Calculated properties

formula & space group & case & method & remark & result \\
\hline
LiNbOsSn & #216 & - & DFT (r2SCAN) & without LO-TO splitting & top zone-centre optical mode 404 1/cm \\
Na2LiMoF6 & #225 & - & LDA (VWN) & - & largest single-site spin moment (m_max) 1.899 μB \\
Li2Na2HfTe4 & #21 & - & DFT (r2SCAN) & - & E_f -0.91 eV per atom \\
BaTiF6 & R-3m & +2.4% uniaxial strain along [11-20] & DFT-PBEsol & - & static relative permittivity 13.9 \\